DFT results

Formula  Symmetry  System  experiment  Functional  Remark  Result
moganite (silica)  -  (001) slab, thickness t = 3.4 Å  SiO2 (phase not stated): electron affinity 0.9 eV  HSE06@PBE  -  EA 3.1 eV
orthorhombic GaInN2  Pmc21, orthorhombic  (010) slab, thickness t = 5.8 Å  -  PBE0@PBE  -  EA 3.9 eV
rutile tin dioxide  -  (001) slab, thickness t = 4.8 Å  SnO2 (P42/mnm): ionisation energy 8.6 eV  SCAN  -  ionization potential 6.6 eV
tetragonal CMoV  I-4m2, tetragonal  W substituting for Mo, W doping level: 25%  -  PBEsol  -  density of states within about 0.4 eV of the Fermi energy 0.711 states/eV per atom
cubic Co2HgTi  Fm-3m, cubic  (110) slab, thickness t = 8.6 Å  -  PBE  -  surface formation energy 1.5 J/m2
Ge4SeTe3  -  nanosheet  -  HSE06  doubtful: it includes the strain energy of another functional's geometry  mixing enthalpy ΔH_mix with respect to GeSe and GeTe in the same 2D structure 7.258 meV/atom
tetragonal CoNi2Si6  I4/mmm, tetragonal  (100) slab, thickness t = 7.6 Å  -  PBEsol  -  surface formation energy 1.6 J/m2
AsCe2N  -  (11-20)-oriented slab, ca. 8 Å thick, in the ordered crystal's own setting  -  PBEsol  -  WF 2.8 eV
In3GaSe4  Pm  -  -  MACE-MPA-0+D3(BJ) (machine-learned potential)  -  cell volume per atom 29 Å³/atom
NiCu2  I4/mmm  (001) surface, 15.8 Å film  -  SevenNet-l3i5 (machine-learned potential)  -  surface formation energy 1.5 J/m2
rhombohedral BiSbSeTe2  R3m, rhombohedral  nanosheet, 2 layers thick  -  HSE06@PBE  doubtful  EA 4.3 eV
rhombohedral Bi4Ge3O14Sn  R-3m, rhombohedral  -  -  PBE  -  hole effective mass (harmonic mean over directions) 2.468 m_e
tetragonal hafnium titanate  I41md, tetragonal  (110) slab, thickness t = 9.4 Å  -  optB88-vdW  -  ionization potential 7.9 eV
orthorhombic GeO8SiSn2  Pmmm, orthorhombic  -  -  r2SCAN  -  cell volume per atom 10 Å³/atom
monoclinic CdMg2O6Zn3  Pm, monoclinic  -  -  PBE  -  ΔE_mix vs. Pm MgZnO2 and Pm CdZnO2 22.85 meV/atom
cubic Co2PdS4  Fd-3m, cubic  -  -  PBEsol  -  density of states within about 0.4 eV of the Fermi energy 0.522 states/eV per atom
tetragonal Ni2Si2Y  I4/mmm, tetragonal  (100) slab, thickness t = 5.9 Å  -  PBE  doubtful: it includes the strain energy of another functional's geometry  surface formation energy 1.8 J/m2
rhombohedral GaInSe2  R3m, rhombohedral  nanosheet, 2 layers thick  -  PBE+D3(BJ)  doubtful  ionization potential 5.7 eV
trigonal lanthanum yttrium oxide  P3m1, trigonal  (11-20) slab, thickness t = 5.7 Å  -  HSE06@PBE  -  calculated band gap 3.8 eV
hexagonal boron phosphide  P63/mmc, hexagonal  nanosheet, 1 monolayer  -  rev-vdW-DF2  -  lowest optical phonon frequency at Γ (imaginary shown as negative) 290.6 cm^-1
monoclinic Al2GaN4Sc  Pm, monoclinic  O substituting for N (next to 1 Al, 2 Ga and 1 Sc), doped with 12.5% O, biaxially strained by +1.6% in the (001) plane ({10-10} in parent hexagonal indices)  -  PBE  -  lattice parameter a 5.284 Å; unit-cell edge length b 3.296 Å; cell length c 5.583 Å; doped-site bond distance d_avg, averaged over the 4 nearest neighbours 2.030 Å; relative change in volume per atom 0.330 %
monoclinic GeO8Si2Sn  Pm, monoclinic  Al substituting for Si (site 1 of 2), Al doping level: 25%  -  r2SCAN  -  lattice parameter a 4.384 Å; unit-cell edge length b 2.887 Å; cell length c 8.901 Å; doped-site bond distance d_avg, averaged over the 6 nearest neighbours 1.903 Å; relative change in volume per atom 1.942 %
tetragonal AlGaO6Te  P-421m, tetragonal  (100) slab, thickness t = 6.9 Å  -  PBE  -  average nearest-neighbour interatomic distance 1.887 Å; film thickness (nucleus to nucleus) 6.640 Å; smallest interatomic separation 1.780 Å
hexagonal CuNi  P-6m2, hexagonal  (11-20) slab, thickness t = 6.2 Å  -  LDA  doubtful: it includes the strain energy of another functional's geometry  surface formation energy 2.5 J/m2
Mo2S2SeTe  -  nanosheet  -  PBEsol  doubtful  EA 3.7 eV
trigonal PdSeTe  P3m1, trigonal  (11-20) slab, thickness t = 9.8 Å  -  r2SCAN+rVV10  -  WF 4.7 eV
orthorhombic FeNiPt2  Pmmm, orthorhombic  (110) slab, thickness t = 6.5 Å  -  optB88-vdW  -  density of states within about 0.2 eV of the Fermi energy 1.072 states/eV per atom; spin polarization near E_F -55.33 %; largest on-site spin moment 3.166 μB
cubic Ge2Ru  Fm-3m, cubic  (111) slab, thickness t = 16.9 Å  -  LDA  -  WF 4.8 eV
tetragonal molybdenum dioxide  -  -  -  PBEsol  -  largest on-site spin moment 1.556 μB
trigonal MoNbSe3Te  P3m1, trigonal  -  -  r2SCAN+rVV10  doubtful: the average over energy may be far from the value at the Fermi level itself, and can even change the other way  density of states within about 0.4 eV of the Fermi energy 0.415 states/eV per atom
tetragonal silver gallium sulfide  -  -  a = 5.755, c = 10.28 Å (chalcopyrite, 298 K)  PBE  -  lattice parameter a 5.785 Å; cell length c 10.68 Å
GaIn5SSe3Te2  -  nanosheet  -  HSE06@PBE  doubtful  EA 3.6 eV